Computed values

Task: estimate the HSE result for Mg2CdHgS2Se2 [Pmm2].
Answer: mean bond length at the Mg site for 4-fold coordination 2.519 angstrom

Task: estimate the HSE result for MgZn5S2Se2Te2 [C2].
Answer: mean bond length at the Mg site for 4-fold coordination 2.522 angstrom and mean bond length at the Zn site for 4-fold coordination 2.513 angstrom

Q: What does r²SCAN give for Mg8SeSTe6 [Pm]?
A: The mean bond length at the Mg site for 4-fold coordination is 2.731 angstrom.